First-principles data

compound & symmetry & case & observed & method & formation enthalpy [eV per atom] \\
\hline
tetragonal CrO$_4$Os & I4$_1$md & - & - & r2SCAN+rVV10 & -1.73 \\
cubic LaNi$_3$O$_{12}$Tc$_4$ & Im-3 & - & - & r²SCAN & -1.71 \\
monoclinic AgCaCoF$_6$ & C2 & - & - & r2SCAN+U & -2.61 \\
CaAg2VO4 & P-1 & - & - & r2SCAN+U & -1.91 \\
monoclinic boron & C2 & no spin & B (amorphous): formation enthalpy 4 kJ/mol (298.15 K) & r²SCAN & 0.07 \\
monoclinic Cs$_6$MgS$_{12}$Sc$_4$Ti & P2/m & - & - & HSE & -1.70 \\
monoclinic Ag$_4$CoS$_3$ & Pc & - & - & r2SCAN+rVV10 & -0.19 \\
monoclinic COZn$_4$ & P2$_1$ & - & - & r²SCAN & -0.43 \\
monoclinic CoO$_6$PSb & P2$_1$/c & - & - & r2SCAN+U+rVV10 & -1.87 \\
monoclinic Cu$_3$HfO$_5$ & P2$_1$/c & - & - & r²SCAN & -1.73 \\
tetragonal Ba$_3$HfO$_5$ & P4/mmm & - & - & r²SCAN & -3.26 \\
Ta2Ir5Si & P4/mmm & - & - & r²SCAN & -0.58 \\
rhombohedral CCr$_2$Os & R-3m & - & - & r²SCAN & 0.07 \\
tetragonal Gd$_2$Ge$_2$In & P4/mbm & - & - & r²SCAN & -0.78 \\
orthorhombic MnMoN & Pmn2$_1$ & - & - & r²SCAN & -0.40 \\
orthorhombic BiGa$_5$P$_4$ & Pca2$_1$ & - & - & r2SCAN+rVV10 & -0.37 \\
tetragonal LaNbO & P4/nmm & - & - & r²SCAN & -1.89 \\
triclinic lithium iron(III) pyrophosphate & P1 & - & - & r2SCAN+U & -2.20 \\
Ag2Ta2Se5 & P21/c & - & - & r2SCAN+rVV10 & -0.63 \\
tetragonal CN$_2$Ra & I4/mcm & - & - & r²SCAN & -0.86 \\
monoclinic CuW & P2/m & - & - & r²SCAN & 0.06 \\
tetragonal Co$_8$Ir$_2$Pd$_9$Sn & P4/mmm & - & - & r²SCAN & -0.09 \\
triclinic Ag$_2$CuO$_4$Se & P-1 & - & - & r2SCAN+rVV10 & -0.58 \\
orthorhombic As$_3$Hf$_2$Ni$_3$ & Pnma & no spin & - & r2SCAN+rVV10 & -0.73 \\
tetragonal Ba$_2$Ru$_2$Sb$_4$Zn & P4/nmm & - & - & r²SCAN & -0.60 \\
trigonal Hf$_4$La$_3$N$_3$ & P-3 & - & - & r²SCAN & -1.10 \\
hexagonal NbTi$_2$Zr & P6/mmm & - & - & r²SCAN & 0.11 \\
BiSiSe3 & R-3 & - & - & r2SCAN+rVV10 & -0.48 \\
orthorhombic cuprous ferrite & Pnma & - & CuFeO2 (R-3m): formation enthalpy -127.3 kcal/mol (single crystal, 298 K) & HSE & -1.23 \\
monoclinic Se$_5$SiV$_2$ & P2$_1$/m & - & - & r²SCAN & -0.81 \\
NbO(SeO3)F & P212121 & - & - & r2SCAN+rVV10 & -2.10 \\
Fe2O3 & P1 & - & Fe2O3 (haematite, R-3c): formation enthalpy -824.2 kJ/mol (298.15 K) & r2SCAN+U & -1.63 \\